With r²SCAN+rVV10, we obtain for K$_{7}$O$_{2}$I$_{3}$ in #65 a ΔE(VB1–VB2) of 0.02 eV.

With r²SCAN+rVV10 shifted to the HSE06 gap, we obtain for C$_{16}$H$_{19}$BrO$_{3}$S in #2 a refractive index extrapolated to infinite wavelength of 1.76, a high-frequency dielectric constant ε$_{∞}$ of 3.09, a real refractive index (589 nm) of 1.80, a Δn (long-wavelength limit) of 0.288, a Δn(589 nm) of 0.331 and a reciprocal dispersive power of 26.

Calculations on RbLaNb$_{6}$Cl$_{18}$ in #146 with r²SCAN+rVV10 yield a main component V$_{zz}$ of the EFG tensor at Rb of 0.98 ×10²¹ V/m², a η$_{Q}$(Rb) of 0.00, a Rb NQCC (absolute value) of 3.17 MHz, a highest pure quadrupole resonance frequency of rubidium of 1.58 MHz, a main component V$_{zz}$ of the EFG tensor at La of -1.16 ×10²¹ V/m² and a η$_{Q}$(La) of 0.00.

With hybrid DFT (HSE06), we obtain for Rb2Be3Se4 in Ibam a theoretical direct gap E$_{g}$^dir of 3.90 eV, a theoretical SOC-corrected band gap of 3.75 eV and a theoretical lowest direct energy gap with spin–orbit effects of 3.81 eV.